Calculated properties

1. Mo(110) (clean surface), tetrakis(dimethylamido)molybdenum adsorbed on a full inhibitor layer of bis(dimethylamino)dimethylsilane (bound by SiMe2(NMe2)2 → SiC6H17N2* + ½ H2; 2.0 per nm²), surface cell area 1.54 nm², p = 10 Pa: transition-state theory on optB88-vdW//r2SCAN+rVV10 (remark: not checked against measurements; its electronic state is in doubt; with estimated vibrations) log10 of the equilibrium site occupancy (fraction of sites) by the intact molecule at 250 °C, neglecting reactions -8.7
2. a-Si₃N₄ slab terminated by NH₂ (4.3 nm⁻²) and NH (4.3 nm⁻²), tetrakis(dimethylamido)hafnium adsorbed on a full inhibitor layer of 2,2,6,6-tetramethyl-3,5-heptanedione (enol) (bound by Hthd + NH2* → C11H19O2* + NH3; 1.7 per nm²), less one molecule per cell,, surface cell area 1.16 nm², p = 10 Pa: transition-state theory on ωB97M-V//r2SCAN+rVV10 (remark: not checked against measurements; one patch of a glass that a learned potential made; the reference layer relaxed to a lower form; the slab has a lower form; with estimated vibrations) log10 of the equilibrium site occupancy (fraction of sites) by the intact molecule at 250 °C, neglecting reactions -4.8